CuGePSe in R3m by DFT-r2SCAN → lattice constant a 3.846 Å, lattice constant c 19.05 Å
ordered ScPtGa1.5Al0.5 in Cm, No. 8 by v2-sregTM → density of states within about 0.2 eV of the Fermi level 0.377 states/eV per atom
BaLaAl2Ge2 (barium lanthanum aluminum germanide) in P-3m1, No. 164, neutral aluminum-on-germanium antisite (Al_Ge), 54-atom cell by DFT-r2SCAN → mean outward shift of the defect site's first shell of neighbours 0.028 Å
TaPt2 intermetallic in Immm, No. 71, (010) face, 9.8 Å film by vdW-DF-cx → work function 4.5 eV
Ca3PtZn3 in P-1, Cu substituting for Pt, 1 in 4 by DFT-PBEsol → density of states within about 0.4 eV of the Fermi level 0.618 states/eV per atom
HfSiO4 (hafnium(IV) silicate) in I41/amd, No. 141, gold on the silicon site (Au_Si), 1 in 6 by DD-r2SCANH → theoretical widest gap near the Fermi level 2.628 eV, theoretical gap between filled and empty levels 2.460 eV, net spin moment of the cell 1 μB, largest spin moment on one atom 0.316 μB [measured: undoped HfSiO4 (amorphous): band gap 6.0 eV]
NiAl2O4 (nickel(II) aluminate) in I41/amd, No. 141, titanium on the nickel site (Ti_Ni), 1 in 4 by DFT-PBEsol (remark: doubtful) → spin polarisation near the Fermi level -92.92 %, net spin moment of the cell 4 μB
ζ-Cu10Sn3 in P63/m, No. 176, silver on the copper site (Ag_Cu) (site 2 of 4), 1 in 20 by HSEsol → density of states within about 0.4 eV of the Fermi level 0.174 states/eV per atom
Ba4PBiO in I4mm, Se substituting for Bi, 1 in 5 by DFT-HSE06 → substitution energy -0.8 eV
RuNbO4 (ruthenium niobium oxide) in R-3m, No. 166, neutral niobium-on-ruthenium antisite (Nb_Ru), 24-atom cell by DFT-PBEsol → density of states within about 0.4 eV of the Fermi level 0.732 states/eV per atom
SnSb2Te4 in R-3m, No. 166, tungsten on the antimony site (W_Sb), 1 in 8 by r2SCAN+rVV10 → lattice constant a 4.310 Å, lattice constant c 41.83 Å, mean distance from the doped site to its 6 nearest neighbours 2.829 Å, change in volume per atom -1.660 %
SrMnF6 (strontium manganese fluoride) in R-3m, No. 166, (11-20) face, 3.6 Å film by DFT-HSE06 → largest spin moment on one atom 2.667 μB
Ga6Al2NP7 in Pm, No. 6, neutral hydrogen interstitial defect (H_i), 32-atom cell by DFT-r2SCAN → net spin moment of the cell 1 μB, largest spin moment on one atom 0.117 μB
Sr3Al2Si2 in Immm, (010) surface, 4.8 Å film by DFT-HSE06 → work function 2.4 eV
Sc3As2S in P-3m1, No. 164 by DFT-PBEsol → energy of formation -1.6 eV per atom
RhPt8Al2 intermetallic in C2/m, No. 12, (001) face, 5.9 Å film by WC → density of states within about 0.2 eV of the Fermi level 0.964 states/eV per atom